Calculated properties

Calculations on Cl4LiPd (No. 14) with HSE06 yield a calculated band gap of 1.97 eV.
Calculations on Ag5Au2Pd5 (No. 12) with r2SCAN yield an elastic constant (C44) of 59.1 GPa, an elastic constant (C55) of 64.8 GPa, an elastic constant (C66) of 64.3 GPa, an elastic constant (C15) of -1.8 GPa, an elastic constant (C25) of 0.3 GPa and an elastic constant (C35) of -1.5 GPa.